First-principles data

Ru3Ni3Zr4Hf2 in I4/mmm by LDA (remark: doubtful: it includes the strain energy of another functional's geometry) -> energy relative to the composition-weighted average of HfZr2Ru3 and HfZr2Ni3 in their P4/mmm forms 45.48 meV atom⁻¹